Calculated properties

When the Ir_Rh defect in Mg3Rh3In in R-3m (1 out of 12) is calculated with DFT-r2SCAN, the energy of substitution is 0.4 eV.

When Br substituting for F in Rb2CaZnF6 in Fm-3m (1 in 24) is calculated with r2SCAN+D3(BJ) (remark: doubtful: it includes the strain energy of another functional's geometry), the energy of substitution is 3.6 eV.